DFT results

We ran r2SCAN + T-matrix and Boltzmann transport on a Ta atom occupying a C lattice site (Ta_C) in 3C-SiC (F4̄3m, No. 216) (1E20 defects/cm3 of charge +1, Ta relaxes away from the ideal site, phonon scattering by carriers not included) (remark: this method missed its lab check on dopants that give free carriers; the defect's scattering is probably a little low) and found that its average rate of phonon scattering by defects at 2 THz from bond-stiffness changes alone is 0.32 ns⁻¹, its average rate of phonon scattering by defects at 3 THz from bond-stiffness changes alone is 1.9 ns⁻¹, its average rate of phonon scattering by defects at 4 THz from bond-stiffness changes alone is 7.6 ns⁻¹, its average rate of phonon scattering by defects at 6 THz from bond-stiffness changes alone is 130 ns⁻¹, its average rate of phonon scattering by defects at 8 THz from bond-stiffness changes alone is 210 ns⁻¹ and its average rate of phonon scattering by defects at 12 THz from bond-stiffness changes alone is 140 ns⁻¹.